crystal	space group	method	result
CaMgNiH$_4$	P2$_1$3, No. 198	r²SCAN	highest longitudinal piezoelectric constant e 0.62 C/m2; highest longitudinal piezoelectric charge constant d 9.3 pC/N; largest shear component of the piezoelectric strain tensor 16.1 pC/N; absolute value of the hydrostatic piezoelectric charge coefficient 0.0 pC/N; maximum g$_{33}$ over all directions 43.1 mV m/N; (k_t²)_max 1.9 %
Mg$_2$ZnWN$_4$	I-42m, No. 121	r²SCAN	highest longitudinal piezoelectric constant e 0.43 C/m2; highest longitudinal piezoelectric charge constant d 2.5 pC/N; largest shear component of the piezoelectric strain tensor 4.7 pC/N; absolute value of the hydrostatic piezoelectric charge coefficient 0.0 pC/N; maximum g$_{33}$ over all directions 27.0 mV m/N; (k_t²)_max 0.8 %
Ag2InBS4	I-4	r²SCAN	highest longitudinal piezoelectric constant e 0.39 C/m2; highest longitudinal piezoelectric charge constant d 11.7 pC/N; absolute value of the hydrostatic piezoelectric charge coefficient 0.0 pC/N; maximum g$_{33}$ over all directions 121 mV m/N; (k_t²)_max 1.6 %; highest transverse thin-film piezoelectric coefficient e$_{31}$,f 0.61 C/m2
LaScO$_2$S	P4mm, No. 99	r²SCAN	highest longitudinal piezoelectric constant e 0.77 C/m2; highest longitudinal piezoelectric charge constant d 9.2 pC/N; largest shear component of the piezoelectric strain tensor 9.9 pC/N; absolute value of the hydrostatic piezoelectric charge coefficient 5.1 pC/N; maximum g$_{33}$ over all directions 91.9 mV m/N; (k_t²)_max 5.2 %
Na$_2$CoGeO$_4$	Pc, No. 7	r2SCAN+U and HSE06	highest longitudinal piezoelectric constant e 0.93 C/m2; highest longitudinal piezoelectric charge constant d 18.1 pC/N; largest shear component of the piezoelectric strain tensor 26.7 pC/N; absolute value of the hydrostatic piezoelectric charge coefficient 4.3 pC/N; maximum g$_{33}$ over all directions 224 mV m/N; (k_t²)_max 12.8 %
Zn$_2$PtO$_4$	P4$_3$22, No. 95	r²SCAN	highest longitudinal piezoelectric constant e 0.00 C/m2; highest longitudinal piezoelectric charge constant d 0.0 pC/N; largest shear component of the piezoelectric strain tensor 0.3 pC/N; absolute value of the hydrostatic piezoelectric charge coefficient 0.0 pC/N; maximum g$_{33}$ over all directions 0.0 mV m/N; (k_t²)_max 0.0 %
melilite-type Ca$_2$BeSi$_2$O$_7$	-	r²SCAN	highest longitudinal piezoelectric constant e 0.43 C/m2; highest longitudinal piezoelectric charge constant d 4.1 pC/N; largest shear component of the piezoelectric strain tensor 10.0 pC/N; absolute value of the hydrostatic piezoelectric charge coefficient 0.0 pC/N; maximum g$_{33}$ over all directions 53.7 mV m/N; (k_t²)_max 1.2 %
Ag$_2$WS$_4$	P-42m, No. 111	r2SCAN+rVV10 and r2SCAN	highest longitudinal piezoelectric constant e 0.04 C/m2; highest longitudinal piezoelectric charge constant d 4.0 pC/N; largest shear component of the piezoelectric strain tensor 7.4 pC/N; absolute value of the hydrostatic piezoelectric charge coefficient 0.0 pC/N; maximum g$_{33}$ over all directions 83.5 mV m/N; (k_t²)_max 0.1 %